a-In-Ga-Zn-O (In:Ga:Zn = 4:1:1) containing an O_i defect, at a site where it rests at charge 0 as a peroxide ion, with O bonded to Zn at 2.08 Å, In at 2.16 Å, and O bonded to In at 2.18 Å, In at 2.31 Å, Zn at 2.36 Å by DD-PBE0 (remark: a learned potential made the glass; not checked against measurements, and a related check on crystals missed; a single hole may be bound too weakly; one site in one model) -> U_eff -1.02 eV
H interstitial near the nitrided SiO2–4H-SiC(11-20) interface, d = 3.7 Å into 4H-SiC (interface 1), q = +1: 1 C + 1 Si bonded, q = -1: 3 Si bonded by HISS (remark: one site in one model; the same calculation in HSE06 missed its lab check) -> effective correlation energy U_eff at charge state 0 -1.11 eV
interstitial H near the interface of nitrided SiO2 on Si0.75Ge0.25(110) strained to Si, depth of 0.5 Å in amorphous SiO2 from interface 1, 1 N neighbor(s) in charge state +1, 1 Si neighbor(s) in charge state -1 by HISS (remark: one site in one model; the H stays a proton, with its electrons on the stack's own atoms; the same calculation in HSE06 missed its lab check) -> effective correlation energy U_eff at charge state 0 -0.67 eV
interstitial oxygen near the interface between amorphous Al2O3 and monolayer MoS2, 2.1 Å from interface 1 inside amorphous Al2O3, coordinated by 1 Al + 1 O in the +2 charge state and by 2 Al + 1 H in the -2 state by HSE06+D3(BJ) (remark: one site in one model; the defect moves or rebonds away from this site; this method missed its lab check) -> effective correlation energy U_eff at charge state -1 -1.18 eV